First-principles data

| crystal | space group | functional | calculated energy band gap [eV] |
|---|---|---|---|
| Sr2Si3O8 | P-1 | HSE06 hybrid DFT | 5.97 |
| NaZn5V5O17(SO4) | P1 | r²SCANh | 3.85 |
| Mg4InGa7Te16 | P-4 | HSE06 hybrid DFT | 1.35 |
| HgB4As4S | I-4 | HSE06 with spin-orbit coupling | 1.74 |
| LiCu15Zn8Sn8OTe7Se24 | P1 | HSEsol | 0.63 |
| Na2MgB4 | R-3m | r2SCAN meta-GGA | 0.00 |
| Zn2GaTaN4 | Pbca | r2SCAN meta-GGA | 2.60 |
| Sr2Pt | Pnma | r2SCAN meta-GGA | 0.00 |